| Compound | Case | Method | Remark | Log10 of the net rate per site in s⁻¹, ignoring competing reactions (150 °C) | Log10 of the net rate per site in s⁻¹, ignoring competing reactions (250 °C) | Log10 of the net rate per site in s⁻¹, ignoring competing reactions (350 °C) |
|---|---|---|---|---|---|---|
| methyl-functionalized amorphous SiO2 (model of SiOCH) with 2.8 Si-CH3/nm² and 1.4 OH/nm² | reaction O-[C4H12NSi]* + CoCp2 → O-Co(C5H5)* + [C4H12NSi]C5H5 (CoCp2 = bis(cyclopentadienyl)cobalt) at a full inhibitor layer of bis(dimethylamino)dimethylsilane (bound by SiMe2(NMe2)2 + H* → SiC4H12N* + C2H7N; 0.7 per nm²), at a gas pressure of 10 Pa, in a 1.45 nm² simulation cell | transition-state theory on optB88-vdW//r2SCAN+rVV10 | not checked against measurements; from a constrained structure, not a true saddle; one patch of a glass that a learned potential made; the final products' energy is unknown; the slab may have a lower form; with estimated vibrations | -43.9 | -35.5 | -29.8 |